First-principles data

r²SCAN predicts that Re_Si in Bi₂Si₃O₉ (P6₃/m) (1 out of 6) (remark: doubtful: two programs disagree under PBEsol) has a substitution energy of 7.01 eV.
r²SCAN+D3(BJ)-ATM predicts that Ga_Hg in CsRbCdHgSb₂ (P3m1) (1 out of 4) (remark: doubtful: it includes the strain energy of another functional's geometry) has a substitution energy of 0.56 eV.
mBEEF gives Al substituting for As (site 2 of 2) in Sc8As3Se4 (C2/m) (1 in 6) (remark: doubtful: it includes the strain energy of another functional's geometry) a substitution energy of 2.92 eV.
PET-MAD-S 1.6 (machine-learned potential) gives Al_Ga in SrIn₆Ga₂ (P4/mmm) (1 out of 8) a substitution energy of 0.35 eV.
r²SCAN gives Sn_Sb in Na₂ScSbSe₄ (P2/m) (1 out of 4) a substitution energy of -0.15 eV.
PET-OMat-S (machine-learned potential) gives Mo_Ti in Ti₃Ni (Pm3̄n) (1 out of 24) a substitution energy of -0.10 eV.
rev-vdW-DF2 predicts that vanadium replacing Ta (site 1 of 4) in Ta₁₅W (Pm3̄m) (1 out of 30) (remark: doubtful: it includes the strain energy of another functional's geometry) has a substitution energy of 0.30 eV.
r²SCAN gives N_O (site 2 of 5) in Y₃WO₇ (C222₁) (1 out of 28) a substitution energy of 1.74 eV.
rVV10 predicts that Mn_Ta in TaS₂ (R3̄m) (1 out of 8) has a substitution energy of 1.44 eV.
r²SCAN+rVV10 predicts that Co_Ta (4-fold site) in Ta₅B₂P (Fmmm) (1 out of 20) has a substitution energy of 0.71 eV.
LDA gives Al_Ga (next to 2 As and 2 Sb) in Ga₄AsSb₃ (P4̄m2) (1 out of 16) (remark: doubtful: it includes the strain energy of another functional's geometry) a substitution energy of -0.19 eV.
mBEEF predicts that In_Sb in Hf₄SbAs₂P (P6̄m2) (1 out of 4) (remark: doubtful) has a substitution energy of 1.46 eV.
SevenNet-0 (machine-learned potential) predicts that Ge_Al in Sr₃Al₂Si₂ (C2/m) (1 out of 10) has a substitution energy of -0.45 eV.
PET-OMat-S (machine-learned potential) predicts that Cr_Ti (3-fold site) in Ti₃C₂Si MAX phase (1 out of 24) has a substitution energy of 1.44 eV.
GGA-PBEsol gives Hg substituting for In in Ti3Ir4In (P4/mmm) (1 in 4) a substitution energy of 0.78 eV.
HSE06 predicts that Ag_Ir in IrPd₃Al₄ (R3) (1 out of 4) has a substitution energy of 1.47 eV.
r²SCAN+SOC predicts that Nb_Ti (8-fold site) in Ti₅Ge₃ (P6₃/mcm) (1 out of 20) (remark: doubtful: it includes the strain energy of another functional's geometry) has a substitution energy of 0.34 eV.
GGA-PBEsol predicts that Pd substituting for Pt (12-fold site) in Pt5Sn2 (P4/mmm) (1 in 20) has a substitution energy of -0.33 eV.
HSE06 gives Si_C in W₂Cr₂CN₃ (P6̄m2) (1 out of 4) a substitution energy of 0.56 eV.
r²SCAN predicts that Ga_Si (5-fold site) in La₂Pt₄SnSi₃ (C222) (1 out of 9) has a substitution energy of 0.10 eV.
GGA-PBEsol predicts that Nb_Mo in CsVMo₂O₈ (P3̄) (1 out of 6) has a substitution energy of -1.74 eV.
HSE06 gives Ge_Si in CdZn₃Si₂O₈ (Imm2) (1 out of 4) (remark: doubtful: it includes the strain energy of another functional's geometry) a substitution energy of 2.76 eV.
r²SCAN predicts that Ge_Si (4-fold site) in La₂Pt₄InSi₃ (C222) (1 out of 9) has a substitution energy of -0.04 eV.
GAM gives Pt_V in corundum-type V₂O₃ (1 out of 16) (remark: doubtful: it includes the strain energy of another functional's geometry) a substitution energy of 5.04 eV.
r²SCAN gives Zn_Ag in AgHg₂AlS₄ (I4̄2m) (1 out of 5) a substitution energy of -0.27 eV.
LDA predicts that Cd_Al (11-fold site) in Ni₆ZnAl₈ (R3̄) (1 out of 16) (remark: doubtful: it includes the strain energy of another functional's geometry) has a substitution energy of 1.40 eV.
PET-OMAD-S (machine-learned potential) gives P substituting for Te (next to 2 Be and 2 Zn) in BeZn3Te4 (P-4m2) (1 in 16) a substitution energy of 0.73 eV.
r²SCAN predicts that Se substituting for S in Zr2S (P-3m1) (1 in 9) has a substitution energy of 1.02 eV.
MACE-MPA-0 (machine-learned potential) gives B_Ge (site 5 of 6) in GeS₂ (Pc) (1 out of 12) a substitution energy of 0.51 eV.
LDA gives Se_P in Mg₂Si₂PAs₃ (C2) (1 out of 4) (remark: doubtful: it includes the strain energy of another functional's geometry) a substitution energy of 0.49 eV.
r²SCAN gives W_Zr in face-centered cubic Zr (1 out of 27) a substitution energy of 1.30 eV.
GGA-PBEsol predicts that Cl_Br in a sheet of LaBr₂ (1 out of 24) has a substitution energy of -0.29 eV.